Within HSE, interstitial Cr in 3C-SiC [F-43m] (remark: a lower state may be missing; a charge may not be stable; a further charge may be stable; this method missed its lab check) is found to have a highest stable charge state of 3 e.

Within HSE, a near-interface Ga dangling bond with three N back-bonds at Al2SiO5/GaN(0001) (0.8 Å inside GaN from interface 1, Al2SiO5/GaN on the (0001) Ga face) (remark: one site in one model; this method failed its lab check on Si and SiC) is found to have a defect transition level (+1/0) above EV of GaN of 2.92 eV, a distance below the GaN CBM of the Fermi level at which charge states +1 and 0 have equal formation energy of 0.29 eV, a +1/0 CTL referenced to the VBM of amorphous Al2SiO5 of 3.70 eV and a thermodynamic transition level (+1/0), energy below the conduction band minimum of amorphous Al2SiO5 of 2.01 eV.

Bi adatom on free-standing 1L 1H-MoTe2 with one V_Mo point defect was studied in RPBE on r2SCAN+rVV10 geometries (remark: the same calculation in r2SCAN+rVV10 missed its lab check), where its binding energy at the global-minimum site with respect to the free atom, positive if bound equals 1.92 eV, its relative energy of the permeation transition state (reference: isolated atom) equals 0.19 eV, its energy of the lowest-energy site referenced to the adatom on the pristine sheet equals -1.92 eV and its saddle-point energy for permeation through the sheet, relative to an adatom on the pristine sheet equals 0.19 eV.

Within HSE06+D3(BJ)//r2SCAN+rVV10, an adsorbed antimony cluster of 4 atoms on clean α-Al2O3(0001) (adsorption only, no surface reaction) (remark: the same calculation in r2SCAN+rVV10 missed its lab check; the flat form isn't level) is found to have an energy of the heaped or upright form less the flat-lying form of -0.19 eV.

SiHMe3 adsorbed on bare Ru(0001) (molecular adsorption, coverage 0.99 nm⁻²) was studied in r2SCAN+rVV10 (remark: at best metastable, as a reacted form is lower in r2SCAN+rVV10), where its surface deformation energy equals 0.03 eV, its E(adsorbate in adsorbed geometry) − E(relaxed free adsorbate) equals 0.08 eV, its interaction energy between the distorted adsorbate and distorted surface equals -0.68 eV and its E_ads,nl (nonlocal dispersion part of the adsorption energy) equals -0.43 eV.

Within PBEsol on HSE06 geometries, a chromium substitutional on gallium in monoclinic Ga2O3 (charge 0, spin 3/2, on the Ga site with 6 O at a mean 2.00 Å, about Cs symmetry, nucleus: Cr with 6 O at 1.96 to 2.04 Å, part of the defect and with the most spin) is found to have a spin density integrated over the atom's Voronoi cell of 2.775 electrons.

An O atom (bonded to 2 In and 2 Zn; 3.28 Å from the defect) at an O vacancy (charge 0; the missing O was bonded to 3 In and 1 Zn; nearest metals In at 1.7 Å, In at 1.8 Å, In at 2.7 Å, Zn at 2.7 Å and In at 3.6 Å) in amorphous In-Ga-Zn oxide (In:Ga:Zn = 5:1:3) was studied in HSE06 on r2SCAN geometries (remark: such values missed their lab check; a learned potential made the glass), where its ¹⁷O NMR quadrupolar coupling parameter C_Q equals 2.22 MHz.

The step along [010] on the (100) surface of Ir [Fm-3m] (unreconstructed, one layer high, from the vicinal (501) surface with terraces 9.6 Å wide) was studied in RPBE on rescaled PBEsol geometries (remark: such dipoles came out smaller than the few measured ones), where its electric dipole moment of one repeat length of step (positive for work function change ΔΦ < 0) equals 0.276 D.

Within r2SCAN with spin–orbit coupling, Re3B [Cmcm, orthorhombic] (remark: not checked against measurements; the lattice has imaginary phonons at 295 K in one or more functionals) is found to have a ballistic-limit conductance per cross-sectional area, current crossing the (001) plane of 0.737 ×10¹⁵ S/m², a ballistic-limit conductance per cross-sectional area, current crossing the (100) plane of 0.859 ×10¹⁵ S/m², a ballistic-limit conductance per cross-sectional area, current crossing the (010) plane of 0.461 ×10¹⁵ S/m², a ballistic-limit conductance per cross-sectional area, current crossing the (110) plane of 0.833 ×10¹⁵ S/m², a ballistic-limit conductance per cross-sectional area, current crossing the (101) plane of 0.871 ×10¹⁵ S/m² and a ballistic-limit conductance per cross-sectional area, current crossing the (011) plane of 0.681 ×10¹⁵ S/m².

Within HSE06 ΔSCF on r2SCAN geometries, a defect pair of interstitial oxygen and interstitial fluorine in Si (charge +1, atom: Si with 1 O at 1.61 Å, 1 F at 1.72 Å and 2 Si at 2.30 Å, 1.6 Å from the defect) (remark: such values missed their lab check; one k-point can split like atoms by about 0.3 eV; the frozen core may make Si's shifts 10 to 20% too large) is found to have a Si 2p core-electron binding energy shift (ΔCEBE) relative to the pristine lattice of 2.31 eV.

SiO2 [P3121] (α-quartz structure, in compression along [0001], other stresses relaxed) was studied in r²SCAN (remark: past the first instability in r2SCAN), where its shortest Si–O bond length at peak stress among bonds present in the unstrained crystal equals 1.61 Å and its length of the longest original Si–O bond at the stress maximum equals 1.61 Å.

gaseous SrI2 (name: strontium diiodide) was studied in ωB97M-V without VV10//ωB97X-D3(BJ), where its electric dipole moment equals 0.08 D.